alpha-quartz SiO₂ (P3₂21), P–N defect pair (P_Si–N_O), charge -1, spin 1/2, about C1 symmetry, nucleus: O with 1 Si at 1.60 Å and 1 P at 1.79 Å, 1.79 Å from the atom with the most spin; HSE06 hybrid DFT (remark: this charge is never the stable one); l = 1 component of the spin population in the atom's PAW sphere: 0.150 electrons
baddeleyite-type HfO₂, H–Mg defect pair (Hᵢ–Mg_Hf), charge 0, spin 1/2, about C1 symmetry, nucleus: O with 1 Mg at 2.13 Å and 3 Hf at 2.14 to 2.22 Å, 2.6 Å from the atom with the most spin; HSE06 hybrid DFT (remark: this charge is never the stable one); l = 1 component of the spin population in the atom's PAW sphere: 0.024 electrons
beta-Si₃N₄, Ge-on-N substitution (Ge_N), charge +2, spin 1/2, on the N site with 3 Si at a mean 1.73 Å, about C1 symmetry, nucleus: N with 3 Si at 1.68 to 1.75 Å, 3.24 Å from the atom with the most spin; HSE06 hybrid DFT (remark: this charge is never the stable one); l = 1 component of the spin population in the atom's PAW sphere: 0.030 electrons